Simulation summary

We ran PBEsol on Ag substituting for V in tetragonal zircon BiVO4 in I41/amd (1 in 6) (remark: doubtful: the moment doesn't fit the electron count, so bands are partly filled on this k-mesh) and found that its M_tot per cell is 1.111 μB and its highest spin magnetic moment among all atomic sites is 0.263 μB.
When a neutral Pd vacancy (site 2 of 3) in Ca2Pd3Sb4 in I4/mmm (36-atom cell) is calculated with r2SCAN, the mean outward displacement of first-shell atoms from the defect site is -0.102 Å and the largest displacement magnitude among host-lattice atoms is 0.107 Å.
When the (010) surface of Nb3As2P in Imm2 (10.2 Å film) is calculated with MACE-MPA-0 (machine-learned potential), the specific surface energy is 2.26 J/m2.
When a (001)-oriented surface of scheelite-type VGdO4 (5.6 Å slab) is calculated with HSE12s, the magnetization M is 1.17 μB/atom.
When Tl4SSe in No. 2 is calculated with r2SCAN, the volume is 32.6 A^3/atom.
We ran LDA on the (100) surface of Mo3IrPt2 in P2/m (4.9 Å film) and found that its E_vac − EF is 5.28 eV.
We ran PBEsol on a (110)-oriented surface of SnInAg in No. 216 (4.7 Å slab) and found that its E_vac − EF is 4.29 eV.
When nickel at the palladium position in half-Heusler PdZrGe (1 in every 16 substituted) is calculated with GW (G0W0 from PBE), the calculated largest spacing between adjacent energy levels near the Fermi level is 0.888 eV and the calculated ε(lowest unoccupied) − ε(highest occupied) is 0.888 eV.
We ran HSE06 on a neutral B interstitial in Pt8Ag in I4/mmm (27-atom cell) and found that its DOS within ~0.4 eV of EF is 0.792 states/eV per atom.
When a (010)-oriented surface of SrCO3 in No. 11 (10.1 Å slab) is calculated with r2SCAN, the specific surface energy is 0.78 J/m2.
We ran HSE06 on Zn2CdMgTe4 in No. 38 and found that its calculated largest spacing between adjacent energy levels near the Fermi level is 2.071 eV and its calculated ε(lowest unoccupied) − ε(highest occupied) is 2.071 eV.
When cadmium at the gallium position (site 4 of 5) in Ga5InP4As2 in No. 8 (1 in every 15 substituted) is calculated with MS0 (remark: doubtful: it includes the strain energy of another functional's geometry), the substitution energy E_sub is 1.41 eV.
We ran r2SCAN+D3(BJ) on a (100)-oriented surface of Ti2HfO in No. 65 (9.2 Å slab) and found that its DOS within ~0.2 eV of EF is 0.765 states/eV per atom.
When arsenic at the tin position in SnHf2 in No. 140 (1 in every 8 substituted) is calculated with PET-OMat-S (machine-learned potential), the substitution energy E_sub is -1.32 eV.
We ran PBEsol on a neutral palladium-site vacancy (site 3 of 5) in ZnPd14Sc in No. 123 (32-atom cell, chemical potentials of the pure elements) and found that its defect formation energy is 1.65 eV.
When a neutral niobium-site vacancy in Cr3Si-type Nb3Sb (supercell size: 32 atoms) is calculated with PBEsol (remark: doubtful: the average over energy may be far from the value at the Fermi level itself, and can even change the other way), the DOS within ~0.4 eV of EF is 0.694 states/eV per atom.